First-principles data

1. diamond cubic Si, Y interstitial defect, charge 0, spin 3/2, about Td symmetry, nucleus: Si with 4 Si at 2.30 to 2.50 Å and 1 Y at 2.57 Å, 2.57 Å from the atom with the most spin, mean of 4 alike: r²SCAN on HSE06 geometries (remark: the ground state is unsure; probably depends on the cell's size; the isotropic part lacks core polarization) ²⁹Si a_iso -21.8 MHz, b(²⁹Si) (A∥ = a + 2b) -1.31 MHz
2. 4H-SiC, defect pair of B on the C site and an O interstitial defect, 4H polytype, charge 0, spin 1/2, on the hexagonal site of C, about Cs symmetry, nucleus: Si with 4 C at 1.88 to 1.89 Å, 4.66 Å from the atom with the most spin: DD-PBE0 on HSE06 geometries (remark: this charge is never the stable one; the isotropic part lacks core polarization) ²⁹Si a_iso -34.5 MHz, b(²⁹Si) (A∥ = a + 2b) -4.87 MHz